Computed values

Q: What does r2SCAN+rVV10 give for I4/mmm TiH2(112) on R3c LiNbO3(11-20) (remark: this method failed a lab check: work of separation)?
A: The work of separation per unit area is 2.16 J/m².

Task: estimate the r2SCAN+rVV10 result for C2/m MgV2O6(001) on P-3m1 SrMg2Sb2(0001).
Answer: work of separation per unit area 1.25 J/m², shortest film–substrate distance 1.99 Å and interfacial dipole 0.26 eV

Task: estimate the r2SCAN+rVV10 result for Cmcm SrSn(010) on Pnma TiB(001).
Answer: work of separation per unit area 1.70 J/m², shortest film–substrate distance 2.72 Å and Φ(SrSn) − Φ(TiB) -1.73 eV

Q: What does r2SCAN+rVV10 give for the lanthanum oxyorthosilicate (10-1)/potassium fluoride (100) interface?
A: The work of separation per unit area is 0.44 J/m², the shortest film–substrate distance is 2.43 Å and the interfacial dipole is 2.21 eV.

Task: estimate the r2SCAN+rVV10 result for antimony (0001)/δ-MoN-type molybdenum mononitride (0001).
Answer: interface separation energy 0.82 J/m², interfacial work of adhesion (bounded above by 2γ of the metal) 0.60 J/m², contact angle 0 deg and film–substrate separation 1.60 Å

Q: What does r2SCAN+rVV10 give for Fd-3m YRh2(100) on I-42m Cu2ZnGeS4(001) (remark: this method failed a lab check: work of separation)?
A: The work of separation per unit area is 2.29 J/m².

Task: estimate the r2SCAN+rVV10 result for the terbium arsenide (100)/cubic gallium nitride (110) interface (remark: this method failed a lab check: work of separation).
Answer: work of separation per unit area 1.01 J/m²

Task: estimate the r2SCAN+rVV10 result for copper (001)/bixbyite-type yttrium oxide (110) (remark: this method failed a lab check: a work of adhesion's change between two substrates).
Answer: interface separation energy 1.23 J/m², interfacial work of adhesion (bounded above by 2γ of the metal) 1.23 J/m² and contact angle 113 deg

Task: estimate the r2SCAN+rVV10 result for the zinc aluminum selenide (100)/calcium metaniobate (100) interface.
Answer: work of separation per unit area 0.24 J/m², shortest film–substrate distance 3.16 Å and interfacial dipole 0.68 eV

Q: What does r2SCAN+rVV10 give for the rhombohedral molybdenum disulfide (0001)/barium magnesium fluoride (010) interface?
A: The work of separation per unit area is 0.31 J/m², the shortest film–substrate distance is 2.98 Å and the interfacial dipole is 0.11 eV.

Task: estimate the r2SCAN+rVV10 result for the triclinic HZO (001) [baddeleyite (001)]/ScAlN<sub>2</sub> (010) [wurtzite (10-10)] interface.
Answer: work of separation per unit area 2.38 J/m², shortest film–substrate distance 2.07 Å and interfacial dipole 1.81 eV

Q: What does r2SCAN+rVV10 give for Ir(111) on ZrO2(001) (baddeleyite structure) (remark: this method failed a lab check: a work of adhesion's change between two substrates)?
A: The interface separation energy is 1.45 J/m², the interfacial work of adhesion (bounded above by 2γ of the metal) is 1.45 J/m² and the contact angle is 120 deg.

Q: What does r2SCAN+rVV10 give for the lanthanum dihydride (111)/HfMo<sub>2</sub> (111) interface?
A: The work of separation per unit area is 2.41 J/m², the shortest film–substrate distance is 1.89 Å and the Φ(LaH<sub>2</sub>) − Φ(HfMo<sub>2</sub>) is -2.20 eV.

Task: estimate the r2SCAN+rVV10 result for the hexagonal boron nitride (0001)/bismuth selenide (0001) interface.
Answer: work of separation per unit area 0.29 J/m², shortest film–substrate distance 3.49 Å and interfacial dipole -0.23 eV

Task: estimate the r2SCAN+rVV10 result for silver (001)/Ti-ended tetragonal perovskite-type lead titanate (100) (remark: this method failed a lab check: a work of adhesion's change between two substrates).
Answer: interface separation energy 0.86 J/m², interfacial work of adhesion (bounded above by 2γ of the metal) 0.86 J/m² and contact angle 110 deg

Q: What does r2SCAN+rVV10 give for the niobium digermanide (10-10)/praseodymium dihydride (110) interface?
A: The work of separation per unit area is 2.09 J/m², the shortest film–substrate distance is 1.73 Å and the Φ(NbGe<sub>2</sub>) − Φ(PrH<sub>2</sub>) is 2.74 eV.

Q: What does r2SCAN+rVV10 give for P6/mmm HfB2(10-11) on R-3c In5Cl9(10-11) (remark: this method failed a lab check: work of separation)?
A: The work of separation per unit area is 0.71 J/m².

Task: estimate the r2SCAN+rVV10 result for cobalt aluminide (110)/B-ended aluminium diboride-type titanium diboride (0001).
Answer: interface separation energy 4.53 J/m², interfacial work of adhesion (bounded above by 2γ of the metal) 4.53 J/m², contact angle 46 deg and film–substrate separation 1.78 Å

Task: estimate the r2SCAN+rVV10 result for the YCuS<sub>2</sub> (001)/BaMg<sub>2</sub>As<sub>2</sub> (0001) interface.
Answer: work of separation per unit area 0.57 J/m², shortest film–substrate distance 2.36 Å and interfacial dipole 0.25 eV

Q: What does r2SCAN+rVV10 give for the scandium antimonide (100)/Sr<sub>3</sub>Ti<sub>2</sub>O<sub>7</sub> (001) interface (remark: this method failed a lab check: work of separation)?
A: The work of separation per unit area is 0.89 J/m².

Q: What does r2SCAN+rVV10 give for the Co<sub>2</sub>MnAl (100)/InGaN<sub>2</sub> (100) [wurtzite (11-20)] interface (remark: this method failed a lab check: work of separation)?
A: The work of separation per unit area is 2.44 J/m².

Task: estimate the r2SCAN+rVV10 result for Be(0001) on Ti-ended TiB2(0001) (aluminium diboride structure).
Answer: interface separation energy 4.56 J/m², interfacial work of adhesion (bounded above by 2γ of the metal) 3.99 J/m², contact angle 0 deg and film–substrate separation 2.07 Å

Task: estimate the r2SCAN+rVV10 result for the nickel monosilicide (001)/strontium selenide (100) interface (remark: this method failed a lab check: work of separation).
Answer: work of separation per unit area 0.83 J/m²

Q: What does r2SCAN+rVV10 give for the YAg (110)/barium orthotitanate (010) interface (remark: this method failed a lab check: work of separation)?
A: The work of separation per unit area is 0.91 J/m².

Q: What does r2SCAN+rVV10 give for RuAl(110) on LiYF4(101) (scheelite structure) (remark: this method failed a lab check: a work of adhesion's change between two substrates)?
A: The interface separation energy is 0.49 J/m², the interfacial work of adhesion (bounded above by 2γ of the metal) is 0.49 J/m² and the contact angle is 145 deg.

Q: What does r2SCAN+rVV10 give for Pnnm Ti2Se(100) on P42/mnm MnF2(100) (remark: this method failed a lab check: work of separation)?
A: The work of separation per unit area is 1.49 J/m².

Task: estimate the r2SCAN+rVV10 result for the LaZn<sub>5</sub> (11-21)/SrCaSi (100) interface (remark: this method failed a lab check: work of separation).
Answer: work of separation per unit area 1.28 J/m²

Task: estimate the r2SCAN+rVV10 result for the zinc metatitanate (0001)/CaCd<sub>2</sub>As<sub>2</sub> (0001) interface.
Answer: work of separation per unit area 1.07 J/m², shortest film–substrate distance 2.42 Å and interfacial dipole 0.24 eV

Q: What does r2SCAN+rVV10 give for tin (100)/titanium disilicide (010) (C54 type)?
A: The interface separation energy is 1.46 J/m², the interfacial work of adhesion (bounded above by 2γ of the metal) is 1.19 J/m², the contact angle is 0 deg and the film–substrate separation is 2.12 Å.

Q: What does r2SCAN+rVV10 give for F-43m TiNiSn(110) on P-4m2 AlInAs2(100) [zincblende (110)]?
A: The work of separation per unit area is 2.50 J/m², the shortest film–substrate distance is 2.35 Å and the interfacial dipole is 0.07 eV.

Q: What does r2SCAN+rVV10 give for molybdenum (110)/rock salt-type titanium carbide (001)?
A: The interface separation energy is 3.89 J/m², the interfacial work of adhesion (bounded above by 2γ of the metal) is 3.89 J/m², the contact angle is 81 deg and the film–substrate separation is 1.54 Å.

Q: What does r2SCAN+rVV10 give for ruthenium aluminide (110)/ζ-Fe2N-type dimolybdenum carbide (110)?
A: The interface separation energy is 4.32 J/m², the interfacial work of adhesion (bounded above by 2γ of the metal) is 4.32 J/m², the contact angle is 53 deg and the film–substrate separation is 1.88 Å.